Calculated properties

We ran DD-PBE0 on HSE06 geometries on a substitutional O impurity at the P site neighboring a substitutional N impurity at the P site in InP (charge 0, spin 1/2, about Cs symmetry, nucleus: P with 4 In at 2.55 to 2.63 Å, 2.63 Å from the atom with the most spin, mean of 2 alike) and found that its net spin on the atom (in its Voronoi cell) is 0.069 electrons.

When RuSi [Pm-3m, #221] (sheared along [001] on (110), cell otherwise free to relax) is calculated with DFT (r2SCAN), the stiffness of the softest long-wavelength acoustic wave (at 7% shear strain) is 81.2 GPa and the stiffness of the softest long-wavelength acoustic wave (at 10.5% shear strain) is 73.6 GPa.

When one impact of a neutral 25 eV Ar atom on partially F-exchanged H–Si(100)-(2×1), one H per dimer atom before 3.4 exchanges of H for F per nm² (normal incidence, b(F) = 1.44 Å and b(Si) = 1.75 Å, with F 1.5 Å above the top and Si at it, T<sub>s</sub> = 0 K) is calculated with r2SCAN molecular dynamics (remark: not checked against measurements; one trajectory, not a mean), the kinetic energy of the reflected Ar is 4.40 eV, the share of its energy that the reflected Ar keeps is 17.6 %, the exit angle of the reflected Ar (from the normal) is 14 degrees and the scattering angle of the reflected Ar (from its incident direction) is 166 degrees.

We ran DFT (r2SCAN) on Bi on Ge's site next to P on Ge's site in diamond-cubic Ge [Fd-3m] (in its lowest form at each charge) (remark: the pair may not be bound) and found that its relaxation volume (charge +2, Fermi level at the valence band top) is 16.7 Å³, its relaxation volume (charge +2, Fermi level at the conduction band bottom) is 31.6 Å³, its slope of the formation energy with tensile biaxial strain in the (001) plane (charge +2, Fermi level at the valence band top) is -98 meV/% and its slope of the formation energy with tensile strain under uniaxial stress along [110] (charge +2, Fermi level at the valence band top) is -48 meV/%.

We ran HSE06 on r2SCAN geometries on an O atom (neighbours Ga at 1.87 Å (which has 5 O), Ga at 1.92 Å (4 O), Zn at 2.05 Å (5 O); 2.42 Å from the defect) at an O vacancy holding one H (charge -1; as H on metal; the missing O was bonded to 1 In, 2 Ga and 1 Zn; nearest metals Zn at 1.6 Å, Ga at 2.0 Å, Ga at 2.1 Å, In at 2.5 Å and Ga at 2.9 Å) in amorphous In-Ga-Zn oxide (In:Ga:Zn = 2:3:1) (remark: such values missed their lab check; a learned potential made the glass; it may ionize in a larger cell; metals trap two of the electrons, and in HSE06 such forms are almost never as stable as charge +1) and found that its quadrupole coupling C_Q of ¹⁷O is 5.85 MHz and its field-gradient asymmetry η is 0.19.

We ran DFT (r2SCAN) on an O atom (bonded to 3 In and 1 Ga; 3.09 Å from the defect) at an O vacancy (charge 0; the missing O was bonded to 2 In and 2 Ga; nearest metals Ga at 1.7 Å, In at 2.3 Å, Ga at 2.4 Å, In at 2.5 Å and Ga at 3.5 Å) in amorphous In-Ga-O with In:Ga = 3:1 (remark: such values missed their lab check; a learned potential made the glass; the structure isn't a minimum in HSE06; it may ionize in a larger cell) and found that its quadrupole coupling C_Q of ¹⁷O is 2.98 MHz and its field-gradient asymmetry η is 0.83.

We ran LAK on r2SCAN geometries on an O atom (bonded to 2 Ga and 1 Zn; 2.45 Å from the defect) at an O vacancy with one H 2.2 Å away (charge -1; as H on metal; the missing O was bonded to 2 Ga and 1 Zn; the metals nearest to the vacant site are Ga at 1.2 Å, Zn at 1.9 Å, Ga at 2.4 Å, Ga at 2.7 Å and Zn at 3.1 Å) in amorphous Ga-Zn-O with Ga:Zn = 2:1 (remark: such values missed their lab check; a learned potential made the glass; metals trap two of the electrons) and found that its quadrupole coupling C_Q of ¹⁷O is 3.80 MHz.

When a surface O atom (bonded to 4 Mg, and to C of the adsorbate; 0.3 Å above the adsorbate-free surface's top heavy atom) beside intact adsorbed hexafluorobutadiene on bare MgO(100) (coverage 0.71 per nm²) is calculated with PBEsol ΔSCF on r2SCAN+rVV10 geometries (remark: its lab check passed, but had no case like this; at best metastable, as a reacted form is lower), the core-level O 1s binding energy (from the vacuum level of the adsorbate-free surface, calibrated to one measured line) is 537.11 eV and the core-level O 1s binding-energy shift (relative to the substrate's own line) is 3.07 eV.

We ran a mean-field microkinetic model on RPBE//rev-vdW-DF2 (worse than guessing on published processes) on thermal ALD of CoAl on Al/Co-terminated CoAl(110) from Co(EtCp)2, then Al(CH3)3, then H2 (doses: 10 Pa for 2 s then 100 Pa for 10 s then 100 Pa for 10 s, with 5 s purges) (remark: this model missed its lab check; the model has no sink for the precursor's carbon, so any that stays limits growth; no growth of CoAl; that may be false, as this functional puts deposition too far uphill) and found that its net Al growth per cycle (100 °C) is 0.00 atoms/nm² and its net Co growth per cycle (100 °C) is 0.00 atoms/nm².

When a Zn atom (bonded to 5 O; 4.00 Å from the defect) at an O vacancy holding one H (charge -1; as H on metal; the missing O was bonded to 1 In, 1 Ga and 2 Zn; nearest metals Zn at 1.5 Å, Ga at 1.7 Å, Zn at 2.0 Å, In at 2.6 Å and Ga at 3.5 Å) in amorphous phase of In-Ga-Zn-O with 1:3:6 cation stoichiometry is calculated with DFT (r2SCAN) (remark: such values missed their lab check; a learned potential made the glass; metals trap two of the electrons, and in HSE06 such forms are almost never as stable as charge +1), the quadrupole coupling C_Q of ⁶⁷Zn is 16.4 MHz and the field-gradient asymmetry η is 0.29.

We ran DD-r2SCAN on a vacancy on the Si sublattice neighboring a substitutional Ti impurity at the Si site in 4H-SiC [P6<sub>3</sub>mc, #186] (most stable geometry for each charge state) (remark: not checked against measurements) and found that its lowest principal value of the elastic dipole (positive if it expands the crystal) (charge -3, Fermi level at the valence band top) is 8.9 eV, its middle principal value of the elastic dipole (positive if it expands the crystal) (charge -3, Fermi level at the valence band top) is 13.9 eV and its highest principal value of the elastic dipole (positive if it expands the crystal) (charge -3, Fermi level at the valence band top) is 15.5 eV.

We ran r2SCAN+rVV10 on the reaction Si-Si + H2 → Si-H + H-Si of one molecule with one Si-Si bond in Si-rich hydrogenated amorphous silicon nitride (a-SiN:H, 13 at.% H, Si<sub>52</sub>N<sub>56</sub>H<sub>16</sub> supercell) (single representative site, bond length 2.37 Å, nearest neighbors 1 H, 2 N and 1 Si for the attacked Si and 2 N and 2 Si for the leaving Si, whose other bonds lie at 105°, 115° and 124° to the breaking bond) (remark: the glass is a bond-switching model; the highest of 2 saddles; a higher saddle may lie on the way) and found that its computed gap of the cell at Γ (at the transition state) is 1.82 eV.

When an ordered monolayer of the thiol C10H5F17S (R-SH → RS* + ½ H2, R = 1H,1H,2H,2H-perfluorodecyl) on clean Ir(111) (1-molecule cell, 2.62 molecules/nm²) is calculated with optB88-vdW on rev-vdW-DF2 geometries (remark: not checked against measurements; noisy by about 0.05 eV), the work function of the uncoated surface is 5.78 eV.

When SiHI<sub>2</sub> adsorbed on a silicon-terminated NbSi<sub>2</sub>(10-12) slab precovered with 9.1 chlorine atoms per nm² (cell cross-section 1.53 nm^2) is calculated with r2SCAN+rVV10//rev-vdW-DF2 (remark: the same calculation in rev-vdW-DF2 missed its lab check on clean surfaces; the surface itself rearranges; the layer rearranges into a higher form than its reference, and a lower one may exist; the layer has a lower arrangement that the search missed; the search may have missed a lower arrangement of the layer; may include a further rebuilding of the surface), the formation energy (against HI(g), SiH4(g) and H2(g)) is -1.46 eV.

When Ta on B's site in cubic BAs [F-43m] is calculated with r2SCAN with HSE06 band edges (remark: unreliable, as a larger cell changes the relaxation energy greatly), the relaxation energy (electron capture at charge +1) is 0.09 eV.

We ran RPBE//rev-vdW-DF2 on the decomposition of Al(CH<sub>3</sub>)<sub>2</sub>Cl* to Al(CH<sub>3</sub>)<sub>2</sub>* + Cl* over Al/Ir-terminated IrAl(110) in the presence of coadsorbed CH<sub>3</sub> (7.8 nm⁻²) (cell cross-section 1.02 nm^2) (remark: the surface itself rearranges; the layer rearranges into a higher form than its reference, and a lower one may exist; it binds differently on the clean surface; the clean surface's value is doubtful) and found that its energy of the transition state less that on the clean surface, both relative to the gas is 4.13 eV.

We ran r2SCAN with HSE06 band edges on Ag on Ta's site in ferroelectric LiTaO3 [R3c] (remark: a further charge may be stable) and found that its lowest stable charge is -4 e.

We ran HSE06+D3(BJ)//r2SCAN+rVV10 on Re_4 cluster on monolayer MoSe<sub>2</sub> (without surface reaction) (remark: the same calculation in r2SCAN+rVV10 missed its lab check; rests on an intact structure that is metastable against reacting with the surface) and found that its energy of the heaped or upright form less the flat-lying form is -0.41 eV.

When Ga<sub>2</sub>SeTe<sub>2</sub> monolayer, α-In<sub>2</sub>Se<sub>3</sub> structure, selenium-gallium-tellurium-gallium-tellurium from the bottom (the polar form is the one with its fourfold metal below, in a form with one fourfold metal, as in the polar form, but sheared, on its own relaxed lattice) is calculated with DFT (r2SCAN) (remark: not checked against measurements; rough, as the gap is nearly or fully closed; the gap closes away from the polar form, so it's sensitive to the k-mesh; the polar form is unstable), the energy relative to the polar form is -12.92 meV per 5-atom cell.

We ran r2SCAN+rVV10 on a single P adatom on Os(0001) and found that its distance to the nearest Os atom (at the easiest hop's saddle) is 2.29 Å, its height above the clean surface's outermost atom (at the easiest hop's saddle) is 1.83 Å, its Bader charge (at the easiest hop's saddle) is -0.11 e and its magnitude of its Hirshfeld spin moment (at the easiest hop's saddle) is 0.00 μB.

When B on the Si site near the interface of Si<sub>3</sub>N<sub>4</sub> on Si(001) (at a depth of 0.7 Å in the Si from interface 1) is calculated with DFT (r2SCAN) (remark: one site in one model; includes a wider rearrangement of the stack; the same calculation in HSE06 missed its lab check), the transition level above valence band of Si (+1/0) is 0.14 eV and the transition level above valence band of Si (0/-1) is 0.31 eV.

We ran hybrid DFT (HSE06) on Ca on Al's site next to N on O's site in alpha-Al2O3 [R-3c] (charge -1, spin 1/2, about C1 symmetry, nucleus: Al with 5 O at 1.88 to 1.97 Å and 1 N at 1.96 Å, 1.96 Å from the atom with the most spin) and found that its quadrupole coupling eQVzz/h of ²⁷Al is -5.41 MHz, its field-gradient asymmetry η is 0.34, its net spin on the atom (in its Voronoi cell) is -0.002 electrons, its net s spin on the atom (in its PAW sphere) is -0.002 electrons and its net p spin on the atom (in its PAW sphere) is -0.004 electrons.

When a C atom (bonded to 3 H and Al; one of 2 alike) of intact adsorbed AlMe2Cl on (100)-oriented Si<sub>0.5</sub>Ge<sub>0.5</sub> with a bare surface (tilted dimers, p(2×2) superstructure) (coverage 0.82 × 10¹⁴ cm⁻²) is calculated with r2SCAN ΔSCF on r2SCAN+rVV10 geometries (remark: its lab check passed, but had no case like this; one random arrangement of the alloy; at best metastable, as a reacted form is lower), the core-level C 1s binding energy (from the vacuum level of the adsorbate-free surface, calibrated to one measured line) is 288.31 eV.

When subsurface O interstitial in Ru(10-10) (least strongly bound atom of the O adlayer (4.3 nm⁻², 3 per cell), lowest-energy site at a depth of up to 2.15 Å, other adatoms remaining on the surface) is calculated with RPBE on rescaled rev-vdW-DF2 geometries (remark: the same calculation in rev-vdW-DF2 missed its lab check on pure metals), the energy relative to O on the surface is 3.39 eV.

We ran HSE06-D3(BJ)//r2SCAN+rVV10 on the etch step (*O)2(*S)SiF + HF(g) + NH3(g) → (*O)(*S)SiF2 + *OH + NH3(g) (HF breaking the Si-O back bond, with NH3 as the proton's relay; S in place of one of the site's O neighbours) on SiO<sub>2</sub>(101) (α-cristobalite) with a surface hydroxyl density of 4.9 nm⁻² in the form of single silanols (1.63 nm^2 surface supercell) (remark: r2SCAN+rVV10 missed its lab check on barriers; a higher saddle may lie on the way; the product is barely a minimum; the saddle covers only a later part of the step; the saddle covers only part of the step) and found that its reverse barrier (from the adsorbed products) is 0.01 eV.

We ran DD-PBE0 on HSE06 geometries on La on Hf's site next to La on Hf's site in HfO2 [Pca21] (charge -1, spin 1/2, about C1 symmetry, nucleus: O with 3 Hf at 2.13 to 2.23 Å and 1 O at 2.25 Å, with the most spin) (remark: this charge is never the stable one; the defect's images may have set the spin's place; the electron may be partly the host's own) and found that its isotropic ¹⁷O hyperfine coupling a is -55.8 MHz, its axial ¹⁷O hyperfine coupling b (A∥ = a + 2b) is -84.0 MHz, its quadrupole coupling eQVzz/h of ¹⁷O is -7.77 MHz and its net spin on the atom (in its Voronoi cell) is 0.522 electrons.

When an Al vacancy near the interface of pseudomorphic Al0.25Ga0.75N on GaN(0001) (4.2 Å into the Al0.25Ga0.75N from interface 1, the Ga face, (0001), of GaN against Al0.25Ga0.75N, at a site bonded to 4 N) is calculated with hybrid DFT (HSE06) (remark: one site in one model; the defect moves or rebonds away from this site; this method missed its lab check; includes rebonding), the vertical level above valence band of GaN (charge +3 to +2) is 2.09 eV, the relaxation energy after the vertical transition (charge +3 to +2) is 1.19 eV, the vertical level above valence band of GaN (charge +2 to +3) is -0.22 eV, the relaxation energy after the vertical transition (charge +2 to +3) is 1.12 eV and the mass-weighted displacement ΔQ between the charge states (+3/+2) is 14.3 amu^½ Å.

We ran DFT (r2SCAN) on Au on Si's site with added H near the interface of SiO2 on Si0.75Ge0.25(001) strained to Si (at a depth of 3.6 Å in the Si<sub>0.75</sub>Ge<sub>0.25</sub> from interface 1) (remark: one site in one model; not checked against measurements) and found that its transition level above valence band of Si0.75Ge0.25 (0/-1) is 0.18 eV.

We ran r2SCAN+rVV10 on an unsupported (110) slab of rutile GeO<sub>2</sub> (space group P42/mnm) containing 8 cation layers (nothing adsorbed on either face) (remark: not checked against measurements) and found that its mean bond length of O bound to 2 cations (at the surface) is 1.79 Å, its mean Bader charge of O bound to 2 cations (at the surface) is -1.21 e, its mean bond length of O bound to 3 cations (at the surface) is 1.91 Å and its mean Bader charge of O bound to 3 cations (at the surface) is -1.26 e.

When gaseous Ge(allyl)Me3 (name: (allyl)trimethylgermane) is calculated with binary-encounter-Bethe (BEB) theory on Hartree-Fock orbitals with an ωB97M-V threshold (remark: this method missed its lab check), the peak total electron-impact ionization cross section is 19.6 Å².

We ran r2SCAN on HSE06 geometries on C on N's site next to Ga on Al's site in wurtzite AlN [P63mc] (charge 0, spin 1/2, about C1 symmetry, nucleus: C with 1 Ga at 1.93 Å and 3 Al at 1.94 to 2.04 Å, part of the defect and with the most spin) (remark: in a test radical the isotropic part was over 25% off the all-electron value) and found that its isotropic ¹³C hyperfine coupling a is 69.2 MHz and its axial ¹³C hyperfine coupling b (A∥ = a + 2b) is 55.9 MHz.

We ran LAK on r2SCAN geometries on an O atom (bonded to 3 In and 1 Ga; 2.79 Å from the defect) at interstitial H (charge -1; as H on metal; nearest metals In at 1.8 Å, Ga at 2.5 Å, Ga at 2.8 Å, Ga at 2.9 Å and Ga at 3.0 Å) in amorphous In-Ga-O with In:Ga = 2:1 (remark: such values missed their lab check; a learned potential made the glass; usually not the lowest form at this charge; includes a lasting rearrangement of the glass; the sign means little, as η is near 1) and found that its quadrupole coupling C_Q of ¹⁷O is -2.42 MHz.